Computed values

Task: estimate the LDA result for a two-dimensional structure of Hf2ZrSn2S10 [#8] (number of layers: 2).
Answer: ionisation energy 6.72 eV

Q: What does r2SCAN give for a neutral H vacancy in SrHOI [#12] (simulation box of 32 atoms)?
A: The total spin moment per cell is 1 μB and the largest local magnetic moment (spin contribution) is 0.565 μB.

Task: estimate the AM05 result for the (010) surface of SrPtZn [#62] (6.7 Å thick film).
Answer: surface energy γ 1.07 J m⁻²

Q: What does r2SCAN give for Ag replacing Al (next to 8 Al and 4 Ti) in TiAl2 [#141] (1/16 substitution)?
A: The cell length a is 3.950 angstrom, the c is 24.28 angstrom, the average nearest-neighbor distance at the 12-coordinate dopant site is 2.824 angstrom and the lattice volume change on a per-atom basis is 0.511 %.

Q: What does HISS give for the (001) surface of Ti3B3N [Cmcm] (4.5 Å film) (remark: doubtful: it includes the strain energy of another functional's geometry)?
A: The surface energy γ is 3.61 J m⁻².

Q: What does BEEF-vdW give for a (11-20) film of LiCeCu2P2 (about 8 Å thick, with Lu for the outermost Ce)?
A: The WF is 3.92 eV.

Q: What does r²SCAN+rVV10 give for Fe13CoIr2 [#123]?
A: The net magnetization is 2.43 μ_B/atom.

Task: estimate the HSE06 result for the (100) surface of Np2Pd2In [#127] (3.8 Å thick film) (remark: not the ground state; doubtful: it includes the strain energy of another functional's geometry).
Answer: surface energy γ 1.14 J m⁻²

Task: estimate the PET-OMAD-S (machine-learned potential) result for Bi replacing Sb (site 1 of 2) in Ti11Sb5 [#5] (1/10 substitution).
Answer: energy of substitution 1.10 eV

Task: estimate the HSE06 result for the (010) surface of YScSb2 [#59] (12.0 Å thick film).
Answer: WF 4.07 eV

Task: estimate the PBEsol result for SiSe2 [#122].
Answer: incompressibility 23 GPa

Task: estimate the HSE06 result for the (10-10) surface of CaPtSn [#189] (19.1 Å thick film).
Answer: WF 3.06 eV

Q: What does r2SCAN give for Sr replacing Ba in Ba4O3 [#215] (1/16 substitution)?
A: The cell length a is 6.038 angstrom, the average nearest-neighbor distance at the 3-coordinate dopant site is 2.437 angstrom and the lattice volume change on a per-atom basis is -1.137 %.

Q: What does HSE06 give for PtAuAl2 [P21/c]?
A: The calculated band-gap energy is 0.00 eV.

Task: estimate the r2SCAN result for W replacing Ta (next to 6 Nb and 2 Ta) in ordered Ta0.1875Nb0.8125 [#38] (1/6 substitution).
Answer: density of states within about 0.4 eV of the Fermi energy 1.305 states/eV per atom

Q: What does optB86b-vdW give for a neutral Zr-on-Mo antisite in ZrMoSeTe3 [P3m1] (24-atom cell, from the pure elements) (remark: doubtful: it includes the strain energy of another functional's geometry)?
A: The energy of formation is -1.19 eV.

Q: What does WC give for the (100) surface of ordered PbSe0.5Te0.5 [#31] (9.1 Å thick film) (remark: doubtful: it includes the strain energy of another functional's geometry)?
A: The surface energy γ is 0.32 J m⁻².

Q: What does WC give for the (110) surface of orthorhombic PtGe (6.2 Å thick film)?
A: The density of states within about 0.2 eV of the Fermi energy is 0.389 states/eV per atom.

Task: estimate the PBEsol result for the (010) surface of IrCo5 [#8] (3.8 Å thick film).
Answer: WF 4.67 eV

Task: estimate the LDA result for a neutral S-on-Hg antisite in HgS [#136] (32-atom cell, Hg-rich growth conditions) (remark: doubtful: it includes the strain energy of another functional's geometry).
Answer: energy of formation 2.41 eV

Q: What does PET-OMAD-S (machine-learned potential) give for Zr8Ga4BC3 [#166]?
A: The incompressibility is 119 GPa.

Q: What does HISS give for Ca2Zn2Bi3 [#2]?
A: The density of states within about 0.4 eV of the Fermi energy is 0.041 states/eV per atom.

Task: estimate the rev-vdW-DF2 result for As2OS2 [#12] (remark: doubtful).
Answer: hole effective mass (harmonic mean over directions) 0.976 mₑ

Task: estimate the HSE06 result for Si replacing In in Mg2TiRh4In [#123] (1/4 substitution).
Answer: energy of substitution -0.92 eV

Q: What does GFN1-xTB (tight binding) give for N replacing Se (site 3 of 6) in NbWMoSe6 [#8] (1/18 substitution) (remark: doubtful: it relaxed to a cell whose proportions differ from the given one's by over 8%)?
A: The density of states within about 0.4 eV of the Fermi energy is 0.661 states/eV per atom.

Q: What does SevenNet-0 (machine-learned potential) give for the (100) surface of SrAg5In [#119] (3.6 Å thick film)?
A: The surface energy γ is 0.72 J m⁻².

Task: estimate the LDA result for the (010) surface of LiTaO3 [#63] (15.1 Å thick film).
Answer: WF 5.66 eV

Task: estimate the PBEsol result for NaO [P63/mmc].
Answer: effective mass of electrons 0.72 mₑ

Q: What does r²SCAN+SOC give for Hf replacing La in LaScGa2 [#123] (1/8 substitution)?
A: The energy of substitution is 1.55 eV.

Q: What does vdW-DF-cx give for Cd substituting for Mg (site 3 of 3) in Mg5In6Ga [Immm] (20% Cd)?
A: The density of states within about 0.4 eV of the Fermi energy is 0.390 states/eV per atom.

Q: What does LDA give for the (10-10) surface of Sc8Te [#189] (21.7 Å thick film)?
A: The density of states within about 0.2 eV of the Fermi energy is 1.410 states/eV per atom.

Task: estimate the HSE06 result for the (001) surface of CaMgAuAl [#12] (22.7 Å thick film).
Answer: calculated band-gap energy 0.00 eV